{"compound": "α-cristobalite SiO2(101) with 4.9 single silanols per nm²", "system": "band of the symmetric Si-C stretch of CH3 bonded to Si (mixed with the Si-O stretch of O bonded to C and Si; motion of the slab's own bonds; one mode per cell) at the reacting site after the step O-H* + SiMe3(OMe) → O-SiMe2(OMe)* + CH4, 1.6 nm² cell", "method": "PBEsol", "remark": "such values missed their lab check in r2SCAN+rVV10; the product may have lower forms; less sure, as it couples to atoms that were held", "harmonic frequency [1/cm]": 582}
{"compound": "(0001) surface of β-Si3N4 bearing 6.0 NH2 and 6.0 NH per square nanometer", "system": "band of the rock of CH3 bonded to N (the lower in wavenumber of 2 such; 2 modes per cell) at the reacting site before the step N-Hf(NH2)(NEtMe)2* + NH3 → N-Hf(NH2)2(NEtMe)* + HNEtMe (earlier: Hf(NEtMe)4 binds at N-H and loses NEtMe as HNEtMe, then NH3 replaces the grafted group's NEtMe with NH2, releasing HNEtMe), A_cell = 1.5 nm²", "method": "r²SCAN+rVV10", "remark": "such values missed their lab check in r2SCAN+rVV10", "intensity-weighted band centre (harmonic) [1/cm]": 1118, "vibrational wavenumber in the harmonic approximation with hydrogen exchanged for deuterium [1/cm]": 869}
{"compound": "adsorbate-free Mo(110)", "system": "band of the symmetric stretch of H bonded to Mo and Si (mixed with the antisymmetric stretch of H bonded to Mo and Si; 2 modes per cell) at the reacting site before the step Cl* + SiH3* → SiH3Cl (earlier: SiH3Cl dissociates at its bond to Cl), A_cell = 1.1 nm²", "method": "r²SCAN+rVV10", "remark": "such values missed their lab check in r2SCAN+rVV10", "intensity-weighted band centre (harmonic) [1/cm]": 1529, "vibrational wavenumber in the harmonic approximation with hydrogen exchanged for deuterium [1/cm]": 1087}
{"compound": "Si(100)-(2×1), with one NH2 and one H on each dimer, and every NH2 on the same side of the row", "system": "band of the rock of NH2 bonded to Si (3 modes per cell) at the reacting site after the step N-H* + MoO2Cl2 → N-MoO2Cl* + HCl, 1.2 nm² cell", "method": "rev-vdW-DF2", "remark": "the product may have lower forms", "intensity-weighted band centre (harmonic) [1/cm]": 831}